The reaction Sc* + 3 F* + 2 Si(CH3)3(OCH3)(g) → Sc vacancy + ScF(OCH3)2(g) + 2 SiF(CH3)3(g) at a top Sc atom (originally bonded to 6 F) on six-coordinated surface site of ScF₃(100) (cell area 1.62 nm²) was studied in rev-vdW-DF2//r²SCAN+rVV10 (remark: r2SCAN+rVV10 missed its lab check on which materials etch; includes a rearrangement of the surface; the vacancy's form may be peculiar to r2SCAN+rVV10), where its net reaction energy per atom removed equals 4.32 eV. Within rev-vdW-DF2//r²SCAN+rVV10, the reaction Al* + 3 F* + Hdmae(g) → Al vacancy + AlF2(dmae)(g) + HF(g) (dmae = 2-dimethylaminoethoxide) at a top Al atom (originally bonded to 5 F) on α-AlF3(01-12) at its fivefold site (1.92 nm² cell) (remark: r2SCAN+rVV10 missed its lab check on which materials etch) is found to have a net reaction energy per atom removed of 3.98 eV. The reaction Ba* + 2 F* + HNMe2(g) → Ba vacancy + BaF(NMe2)(g) + HF(g) at a top Ba atom (originally bonded to 7 F) on BaF2(111) (1.48 nm² cell) was studied in RPBE//r²SCAN+rVV10 (remark: r2SCAN+rVV10 missed its lab check on which materials etch), where its net reaction energy per atom removed equals 6.00 eV. Within rev-vdW-DF2//r²SCAN+rVV10, the reaction Ti* + 4 F* + 4 HCOOH(g) → Ti vacancy + Ti(HCOO)4(g) + 4 HF(g) at a top Ti atom (originally bonded to 4 O and 2 F) on anatase TiO₂(101) after fluorination to 10.3 F nm⁻² (cell area 1.16 nm²) (remark: r2SCAN+rVV10 missed its lab check on which materials etch) is found to have a net reaction energy per atom removed of 4.61 eV. Within rev-vdW-DF2//r²SCAN+rVV10, the reaction Mg* + 2 F* + Hdmae(g) → Mg vacancy + MgF(dmae)(g) + HF(g) (dmae = 2-dimethylaminoethoxide) at a top Mg atom (originally bonded to 5 F) on MgF₂(110) facet (cell area 1.58 nm²) (remark: r2SCAN+rVV10 missed its lab check on which materials etch) is found to have a net reaction energy per atom removed of 5.31 eV. Within HSE06-D3(BJ)//r²SCAN+rVV10, the reaction Co* + 2 Cl* + Hhfac(g) → CoCl(hfac)(g) + HCl(g) at the added Co atom (originally bonded to 4 Cl) on CoCl₂(10-14) slab with one more CoCl₂ unit (cell area 1.49 nm²) (remark: r2SCAN+rVV10 missed its lab check on which materials etch) is found to have a net reaction energy per atom removed of 1.16 eV. The reaction Cu* + Cl* + TMEDA(g) → Cu vacancy + CuCl(TMEDA)(g) (TMEDA = tetramethylethylenediamine) at a top Cu atom (originally bonded to 3 Cl) on CuCl(110) (1.60 nm² cell) was studied in HSE06-D3(BJ)//r²SCAN+rVV10 (remark: not checked against measurements; the whole slab distorted, so it may not be the real surface), where its net reaction energy per atom removed equals 0.88 eV. Within ωB97M-V//r²SCAN+rVV10, the etch reaction SnF4(s) + 2 NH3(g) → SnF4(NH3)2(g) of SnF₄ (bulk) (I4/mmm) (remark: only r2SCAN+rVV10 has a lab check's verdict) is found to have a net reaction energy per atom removed of -0.45 eV. Within HSE06-D3(BJ)//r²SCAN+rVV10, the etch reaction 1/2 Y2O3(s) + 3 HCl(g) + CH3CN(g) → YCl3(CH3CN)(g) + 1.5 H2O(g) of Y₂O₃ (bulk) (Ia-3) (remark: only r2SCAN+rVV10 has a lab check's verdict) is found to have a net reaction energy per atom removed of -0.12 eV. The reaction Ga* + 3 F* + 2 CF3COOH(g) → Ga vacancy + GaF(CF3COO)2(g) + 2 HF(g) at a top Ga atom (originally bonded to 5 F) on GaF₃(01-12) (5-fold-coordinated site) (cell area 2.01 nm²) was studied in RPBE//r²SCAN+rVV10 (remark: r2SCAN+rVV10 missed its lab check on which materials etch), where its net reaction energy per atom removed equals 2.21 eV. Within HSE06-D3(BJ)//r²SCAN+rVV10, the reaction Zr* + 4 F* + en(g) → Zr vacancy + ZrF4(en)(g) (en = ethylenediamine) at a top Zr atom (originally bonded to 6 F) on β-phase ZrF₄(100) (cell area 1.54 nm²) (remark: not checked against measurements) is found to have a net reaction energy per atom removed of 1.33 eV. Within ωB97M-V//r²SCAN+rVV10, the etch reaction HfF4(s) + 4 CF3COOH(g) → Hf(CF3COO)4(g) + 4 HF(g) of HfF₄ (bulk) (C2/c) (remark: only r2SCAN+rVV10 has a lab check's verdict) is found to have a net reaction energy per atom removed of 3.30 eV. Within r²SCAN+rVV10, the reaction Al* + 3 F* + SiCl4(g) → Al vacancy + AlF2Cl(g) + SiFCl3(g) at a top Al atom (originally bonded to 3 F and 3 O) on fluorinated α-Al₂O₃(0001) with 10.2×10¹⁴ F/cm² (reconstructed surface, 1.37 nm² cell) (remark: this method missed its lab check on which materials etch; the surface has many rebuilt forms, and lower ones may exist) is found to have a net reaction energy per atom removed of 4.47 eV. The reaction In* + 3 F* + 2 N2H4(g) → In vacancy + InF3(N2H4)2(g) at a top In atom (originally bonded to 3 O and 3 F) on fluorinated bixbyite In2O3(111), with 3.4 F per nm² (1.78 nm² cell) was studied in r²SCAN+rVV10 (remark: not checked against measurements), where its net reaction energy per atom removed equals 3.70 eV. Within r²SCAN+rVV10, the reaction In* + 3 F* + 2 CF3COOH(g) → In vacancy + InF(CF3COO)2(g) + 2 HF(g) at a top In atom (originally bonded to 6 F) on InF₃(01-12) facet (cell area 1.17 nm²) (remark: this method missed its lab check on which materials etch) is found to have a net reaction energy per atom removed of 4.09 eV. The reaction Sn* + 4 CF3COOH(g) → Sn vacancy holding 4 H + Sn(CF3COO)4(g) at a top Sn atom (originally bonded to 5 O) on bare rutile SnO2(110) (1.29 nm² cell) was studied in ωB97M-V//r²SCAN+rVV10 (remark: r2SCAN+rVV10 missed its lab check on which materials etch; sensitive to the slab's thickness), where its net reaction energy per atom removed equals -1.73 eV. Within rev-vdW-DF2//r²SCAN+rVV10, the reaction Pd* + 2 Cl* + 2 N2H4(g) → Pd vacancy + PdCl2(N2H4)2(g) at a top Pd atom (originally bonded to 4 Cl) on α-PdCl2(110) (1.55 nm² cell) (remark: not checked against measurements) is found to have a net reaction energy per atom removed of 0.69 eV. The reaction Mn* + 2 Cl* + 2 NH3(g) → Mn vacancy + Mn(NH2)2(g) + 2 HCl(g) at a top Mn atom (originally bonded to 5 Cl) on MnCl₂(10-14) facet (cell area 1.58 nm²) was studied in ωB97M-V//r²SCAN+rVV10 (remark: r2SCAN+rVV10 missed its lab check on which materials etch), where its net reaction energy per atom removed equals 5.86 eV. Within RPBE//r²SCAN+rVV10, the reaction Hf* + 4 F* + 2 pyridine(g) → Hf vacancy + HfF4(py)2(g) (py = pyridine) at a top Hf atom (originally bonded to 6 F; already out on the surface, 6.3 Å from its lattice site) on fluorinated (-111)-oriented slab of monoclinic HfO₂ with 18.3 × 10¹⁴ fluorine atoms per cm² (reconstructed surface, 1.31 nm² cell) (remark: not checked against measurements; the surface has many rebuilt forms, and lower ones may exist; the surface is metastable, as it has a lower form) is found to have a net reaction energy per atom removed of -0.27 eV. Within ωB97M-V//r²SCAN+rVV10, the reaction Si* + 4 Htfac(g) → Si vacancy holding 4 H + Si(tfac)4(g) (tfac = trifluoroacetylacetonate) at a top Si atom (originally bonded to 4 O) on amorphous SiO2 with 1.4 free OH per nm² (1.45 nm² cell) (remark: r2SCAN+rVV10 missed its lab check on which materials etch; a state may be metastable; another Si also takes a fifth neighbour, which the equation doesn't show; one patch of a glass that a learned potential made; the site is in a strained three-membered ring; the surface is metastable, as it has a lower form) is found to have a net reaction energy per atom removed of -1.73 eV. The reaction La* + 3 Cl* + 2 NH3(g) → La vacancy + LaCl(NH2)2(g) + 2 HCl(g) at a top La atom (originally bonded to 8 Cl) on LaCl₃(10-10) facet (cell area 1.96 nm²) was studied in rev-vdW-DF2//r²SCAN+rVV10 (remark: r2SCAN+rVV10 missed its lab check on which materials etch), where its net reaction energy per atom removed equals 7.25 eV. Within HSE06-D3(BJ)//r²SCAN+rVV10, the etch reaction AgCl(s) + THF(g) → AgCl(THF)(g) of AgCl (bulk) (Fm-3m) (remark: only r2SCAN+rVV10 has a lab check's verdict) is found to have a net reaction energy per atom removed of 1.48 eV. The reaction Sr* + 2 F* + 2 CH3COOH(g) → Sr vacancy + Sr(CH3COO)2(g) + 2 HF(g) at a top Sr atom (originally bonded to 7 F) on SrF₂(111) facet (cell area 1.29 nm²) was studied in r²SCAN+rVV10 (remark: this method missed its lab check on which materials etch), where its net reaction energy per atom removed equals 6.05 eV. Within HSE06-D3(BJ)//r²SCAN+rVV10, the etch reaction LiF(s) + 2 N2H4(g) → LiF(N2H4)2(g) of LiF (bulk) (Fm-3m) (remark: only r2SCAN+rVV10 has a lab check's verdict) is found to have a net reaction energy per atom removed of 1.19 eV.